DFT results

At the r2SCAN+rVV10 level, monoclinic HfSeS (P21/m, No. 11) shows a net magnetic moment μ of 0.00 Bohr magnetons per atom. According to DFT (r2SCAN), BaSn (Cmcm) has a net magnetic moment μ of 0.00 Bohr magnetons per atom. According to r2SCAN+rVV10, rhombohedral Sc2SiI2 (R-3m, No. 166) has a net magnetic moment μ of 0.00 Bohr magnetons per atom. At the DFT (r2SCAN) level, YPtAl (Pnma) shows a net magnetic moment μ of 0.00 Bohr magnetons per atom. At the DFT (r2SCAN) level, rhombohedral Cs2Cu7Se6 (R32, No. 155) shows a net magnetic moment μ of 0.00 Bohr magnetons per atom. At the r2SCAN+rVV10 level, ScSiBr (P-3m1) shows a net magnetic moment μ of 0.00 Bohr magnetons per atom. At the r2SCAN+D3 level, LaHBr2 (P63/mmc) shows a net magnetic moment μ of 0.00 Bohr magnetons per atom. At the r2SCAN+rVV10 level, tetragonal SrCaBe4As4 (P4/mmm, No. 123) shows a net magnetic moment μ of 0.00 Bohr magnetons per atom. According to r2SCAN+rVV10, tetragonal HgThTe4 (P4/nbm, No. 125) has a net magnetic moment μ of 0.00 Bohr magnetons per atom. At the DFT (r2SCAN) level, cubic Y2Pd6B (Fm-3m, No. 225) shows a net magnetic moment μ of 0.00 Bohr magnetons per atom. At the DFT (r2SCAN) level, orthorhombic RbBaNbS4 (Pnma, No. 62) shows a net magnetic moment μ of 0.00 Bohr magnetons per atom. At the r2SCAN+rVV10 level, CsGaSe2-mC16 (C2/c) shows a net magnetic moment μ of 0.00 Bohr magnetons per atom. At the DFT (r2SCAN) level, half-Heusler LiMgSb shows a net magnetic moment μ of 0.00 Bohr magnetons per atom. At the r2SCAN+rVV10 level, rock salt scandium monocarbide (Fm-3m, No. 225) shows a net magnetic moment μ of 0.00 Bohr magnetons per atom. At the DFT (r2SCAN) level, BaCuB2O5 (C2) (remark: the magnetic order is undecided) shows a net magnetic moment μ of 0.11 Bohr magnetons per atom. According to DFT (r2SCAN), orthorhombic YRhSn2 (Cmcm, No. 63) has a net magnetic moment μ of 0.00 Bohr magnetons per atom.